Simulation summary

Within r²SCAN, Zr2AsN2 (space group P-3m1) is found to have a magnetic moment of 0.00 μB per atom. TiScCuSe2S2 (space group P4122) was studied in r²SCAN, where its magnetic moment equals 0.00 μB per atom. Within GGA-PBEsol, WC-type niobium nitride is found to have a magnetic moment of 0.00 μB per atom. FeNiAs (space group Pm) was studied in r²SCAN, where its magnetic moment equals 0.00 μB per atom. Within r²SCAN, La23TcO47F (space group Pm) (remark: the magnetic order is undecided) is found to have a magnetic moment of 0.04 μB per atom. Au2Y2TbAs4 (space group C2/m) was studied in r²SCAN (remark: 4f moments left out), where its magnetic moment equals 0.00 μB per atom. Ba2Sr2O7 (space group P4/m) was studied in r²SCAN+rVV10, where its magnetic moment equals 0.00 μB per atom. Within r²SCAN, Hf7RuO16 (space group P1) is found to have a magnetic moment of 0.00 μB per atom. Within r²SCAN, WScBaKO6 (space group F-43m) is found to have a magnetic moment of 0.00 μB per atom. Ru3Co3Y2B4 (space group P6/mmm) was studied in r²SCAN, where its magnetic moment equals 0.00 μB per atom. Within r²SCAN, TiCsS2 (space group Immm) (remark: the magnetic order is undecided) is found to have a magnetic moment of 0.00 μB per atom. InWO3 (space group Fd-3m) was studied in r²SCAN, where its magnetic moment equals 0.16 μB per atom.